DFT results

Task: estimate the HSE06 result for vanadium incorporated on the tungsten sublattice in TaWMoP3 (R3) (1 of 4 replaced).
Answer: electronic DOS in a window of about ±0.4 eV centered on the Fermi energy 0.391 states/eV per atom

Q: What does HSE06 give for Ti5P3 (P63/mcm)?
A: The electronic DOS in a window of about ±0.4 eV centered on the Fermi energy is 0.617 states/eV per atom.